chalcopyrite zinc tin phosphide was studied in PET-OMat-S (machine-learned potential), where its V/N equals 23 A^3/atom. orthorhombic ordered Si$_{0.75}$Ge$_{0.25}$O$_2$ (space group Pmmm, No. 47) was studied in HSE06, where its V/N equals 8 A^3/atom. Within HISS, Zr3Pd4Bi2As2 (space group I-42m) is found to have a V/N of 22 A^3/atom. Within HSE06, tetragonal Al$_4$Ga$_3$Sr (space group P4/mmm, No. 123) is found to have a V/N of 20 A^3/atom. rhombohedral Zn$_4$CdSe$_4$Te (space group R3m, No. 160) was studied in r²SCAN+SOC, where its V/N equals 25 A^3/atom. Within rev-vdW-DF2, tetragonal NiMoTi$_2$ (space group P4/mmm, No. 123) is found to have a V/N of 15 A^3/atom. Within optB88-vdW, triclinic SiGeS$_3$Se (space group P1, No. 1) is found to have a V/N of 26 A^3/atom. Within LDA, tetragonal Mo$_2$Nb$_3$ (space group I4/mmm, No. 139) is found to have a V/N of 16 A^3/atom. In3SbTe2 (space group P-3m1) was studied in PBEsol, where its V/N equals 29 A^3/atom. Within PET-MAD-S 1.6+D3(BJ) (machine-learned potential), cubic SnC$_2$N$_4$ (space group Pn$\bar{3}$m, No. 224) is found to have a V/N of 28 A^3/atom. monoclinic ZrHfSe$_2$Te$_2$ (space group C2/m, No. 12) (-0.8% (100) biaxial strain) was studied in rVV10, where its V/N equals 29 A^3/atom. trigonal BiLuO$_2$S (space group P3m1, No. 156) was studied in PBEsol, where its V/N equals 17 A^3/atom.